Simulation summary

aluminum (111) surface, bare before adsorption, with 1.2 × 10¹⁴ O atoms/cm² adsorbed, 0.83 nm² cell | r2SCAN+rVV10 | mean Bader charge (added O bonded to 3 Al, in an fcc hollow) -1.83 e | mean O-Al bond length (added O bonded to 3 Al, in an fcc hollow) 1.840 Å